Calculated properties

Compound & Functional & Energy from the start [eV] \\
\hline
Si: silicon with 1 C, 1 O and 2 Si added, structure af7629 & r²SCAN & -1.28 \\